Calculated properties

Calculations on the recoil ejection of SiF from the surface of Si(100)-(2×1), with one OH and one H on each dimer, and every OH on the same side of the row, then modified (OH replaced by F: 3.4 per nm²) (kick along the outward normal to the group SiF as a whole, which has 3 Si-Si bonds to the surface and whose Si lies 1.51 Å below the highest atom, 1.18 nm² cell at 0 K, one trajectory after a recoil of 8.666 eV) with r2SCAN molecular dynamics yield a normal kinetic energy of SiF at 8.8 fs of 7.68 eV, a normal kinetic energy of SiF at 19.3 fs of 5.38 eV, a normal kinetic energy of SiF at 29.8 fs of 3.65 eV, a normal kinetic energy of SiF at 44.8 fs of 2.62 eV, a normal kinetic energy of SiF at 61.3 fs of 2.07 eV and a normal kinetic energy of SiF at 79.3 fs of 1.52 eV.

Calculations on the recoil ejection of SiF from the surface of α-cristobalite SiO2(101) with 4.9 single silanols per nm², then modified (added HF: 0.6 per nm²) (kick along the outward normal to the group SiF as a whole, which has 3 Si-O bonds to the surface and whose Si lies 3.13 Å below the highest atom, 1.63 nm² cell at 0 K, one trajectory after a recoil of 27.94 eV) with r2SCAN molecular dynamics yield a normal kinetic energy of SiF at 5.08 fs of 24.88 eV, a normal kinetic energy of SiF at 10.34 fs of 18.93 eV, a normal kinetic energy of SiF at 16.95 fs of 13.13 eV, a normal kinetic energy of SiF at 24.15 fs of 9.84 eV, a normal kinetic energy of SiF at 32.2 fs of 7.75 eV and a normal kinetic energy of SiF at 41.64 fs of 6.10 eV.